{"compound": "free-standing (-111) slab of monoclinic (P21/c) HfO2 with 2 cation layers", "system": "H2O coverage of 4 per 44 Å² on each side", "method": "r2SCAN+rVV10", "remark": "not checked against measurements", "surface stress along the 6.69 Å cell edge (tensile positive) [N/m]": 1.35, "surface stress f_⊥ (perpendicular to the 6.69 Å cell edge, positive for tension) [N/m]": 1.41, "abs. shear surface stress (along the 6.69 Å cell axis) [N/m]": 0.15}